Simulation summary

With PET-MAD, in a cluster expansion on structures that the potential relaxed and DFT didn't, we obtain for trigonal Li2BiSe2Br (#164) (pair: Br Se) (remark: or higher) a temperature of complete disorder from a cluster expansion fitted to a machine-learned potential of 4000 K.
With PET-MAD, in a cluster expansion on structures that the potential relaxed and DFT didn't, we obtain for YMgAl (P-62m) (pair: Al Mg) (remark: or higher) a temperature of complete disorder from a cluster expansion fitted to a machine-learned potential of 4000 K.
Calculations on Ti3Mo2Ga3H (P63/mcm) (pair: Mo Ti) with PET-OMATPES, in a cluster expansion on structures that the potential relaxed and DFT didn't (remark: or higher) yield a temperature of complete disorder from a cluster expansion fitted to a machine-learned potential of 4000 K.
Calculations on LiMg2Ni2Sb2 (R3m) (pair: Li Mg) with PET-OMATPES, in a cluster expansion on structures that the potential relaxed and DFT didn't (remark: or higher) yield a temperature of complete disorder from a cluster expansion fitted to a machine-learned potential of 4000 K.
With PET-OMATPES, in a cluster expansion on structures that the potential relaxed and DFT didn't, we obtain for Ni2BeSi2 (P-3m1) (pair: Be Si) (remark: or higher) a temperature of complete disorder from a cluster expansion fitted to a machine-learned potential of 4000 K.
Calculations on rhombohedral NaSc3Bi2Te2 (#166) (pair: Bi Te) with PET-MAD, in a cluster expansion on structures that the potential relaxed and DFT didn't (remark: or higher) yield a temperature of complete disorder from a cluster expansion fitted to a machine-learned potential of 4000 K.
With PET-MAD, in a cluster expansion on structures that the potential relaxed and DFT didn't, we obtain for tetragonal Zr5InSb2 (#140) (pair: In Sb) (remark: or higher) a temperature of complete disorder from a cluster expansion fitted to a machine-learned potential of 4000 K.